With r²SCAN, we obtain for Ga-site Be complexed with N-site P in wurtzite gallium mononitride in P6<sub>3</sub>mc (charge +1, C1 symmetry, local vibrational mode: the 7th highest of 8, in a phonon gap) a fraction of the mode's kinetic energy localized on the defect's Be atom of 0.29, a mode kinetic energy fraction on N at 1.68 Å from the defect Be atom (higher value of 2 such neighbors) of 0.22, a fraction of the mode's kinetic energy on one N atom 1.73 Å from the defect Be atom of 0.18, a proportion of the vibrational mode's kinetic energy carried by an N neighbour 1.68 Å away from the Be of the defect (lesser share of 2 such neighbours) of 0.04, a mode KE fraction on one P (2.14 Å from defect Be) of 0.04 and an angle between the c axis and the displacement of the defect Be atom of 43 degrees.